3R β-copper(I) thiocyanate by r²SCAN -> average on-site force constant of Cu 81 N/m, average on-site force constant of C 749 N/m, average on-site force constant of N 648 N/m, average on-site force constant of S 240 N/m
CaAg2V4O12 (space group P4/nbm) by r²SCAN -> average on-site force constant of Ag 61 N/m, average on-site force constant of Ca 100 N/m, average on-site force constant of V 739 N/m, average on-site force constant of O 241 N/m
Ba2Sr(BO3)2 (space group C2/m) by r²SCAN -> average on-site force constant of Ba 94 N/m, average on-site force constant of Sr 153 N/m, average on-site force constant of B 590 N/m, average on-site force constant of O 273 N/m
Na4Al3Ge3O12I (space group P-43n) by r²SCAN -> average on-site force constant of Na 50 N/m, average on-site force constant of Al 466 N/m, average on-site force constant of Ge 637 N/m, average on-site force constant of O 302 N/m, average on-site force constant of I 30 N/m
Ba3LaBiS6 (space group R-3c) by r2SCAN+rVV10 -> average on-site force constant of Ba 61 N/m, average on-site force constant of La 126 N/m, average on-site force constant of Bi 132 N/m, average on-site force constant of S 74 N/m
InAsS4 (space group I-4) by r2SCAN+rVV10 -> average on-site force constant of In 156 N/m, average on-site force constant of As 317 N/m, average on-site force constant of S 137 N/m
GaTi4N3 (space group P6_3/mmc) by r²SCAN -> average on-site force constant of Ga 103 N/m, average on-site force constant of Ti 252 N/m, average on-site force constant of N 259 N/m
BaPtTeO6 (space group P312) by r²SCAN -> average on-site force constant of Ba 88 N/m, average on-site force constant of Pt 698 N/m, average on-site force constant of Te 683 N/m, average on-site force constant of O 233 N/m
EuIr2P2 (space group P3_221) by r²SCAN -> average on-site force constant of Eu 90 N/m, average on-site force constant of Ir 254 N/m, average on-site force constant of P 254 N/m
Y3AlO6 (space group R-3) by r²SCAN -> average on-site force constant of Y 274 N/m, average on-site force constant of Al 243 N/m, average on-site force constant of O 186 N/m
V4Co5Sb5 (space group I-4) by r²SCAN -> average on-site force constant of V 184 N/m, average on-site force constant of Co 220 N/m, average on-site force constant of Sb 216 N/m
CaLa2PtO6 (space group P2_1/c) by r²SCAN -> average on-site force constant of Ca 193 N/m, average on-site force constant of La 168 N/m, average on-site force constant of Pt 649 N/m, average on-site force constant of O 170 N/m
ordered Hg0.25Cd0.75Te (space group P-43m) by r2SCAN+rVV10 -> average on-site force constant of Hg 62 N/m, average on-site force constant of Cd 76 N/m, average on-site force constant of Te 105 N/m
alpha-zinc phosphide by r²SCAN -> average on-site force constant of Zn 85 N/m, average on-site force constant of P 152 N/m
La4MgSi3O13 (space group P63) by r²SCAN -> average on-site force constant of La 200 N/m, average on-site force constant of Mg 95 N/m, average on-site force constant of Si 746 N/m, average on-site force constant of O 255 N/m
BaYCo2O5 (space group P1) by r2SCAN+U -> average on-site force constant of Ba 100 N/m, average on-site force constant of Y 168 N/m, average on-site force constant of Co 238 N/m, average on-site force constant of O 150 N/m